Computed values

Within GGA-PBEsol, tetragonal Fe7Pt [I4/mmm, no. 139] is found to have a net magnetic moment μ of 2.29 μB/atom.
Within HSE, rhombohedral Mg2YbWO6 [R3, no. 146] (at the lattice parameters of Mg2ScWO6) (remark: 4f levels left out) is found to have a calculated direct gap E_g,dir of 5.032 eV.
When unstrained FeGe2 (tetragonal, I4/mcm) is measured, a = 5.9, c = 4.94 Å and the density is 7.7 g/cm³. tetragonal iron digermanide [I4/mcm, no. 140] (+2% [100] uniaxial strain) was studied in r²SCAN, where its lattice parameter c equals 4.898 Å, its ρ equals 7.627 g cm⁻³, its mean nearest-neighbour (NN) spacing equals 2.525 Å, its shortest bond length from Fe to its first coordination sphere equals 2.449 Å, its distance from iron to the furthest atom in its first coordination sphere equals 2.583 Å and its avg. transverse strain ε_T equals -0.090 %.
Within HSE, orthorhombic Sr2Ni4Mg3Zn3 [Cmmm, no. 65] is found to have a mean density of states in a window of roughly ±0.4 eV centred on E_F of 0.372 states/eV per atom.